First-principles data

Compound  Symmetry  Theory  Compression modulus [GPa]
AgAl2LiO8Zn4  Pc, no. 7  r²SCAN  126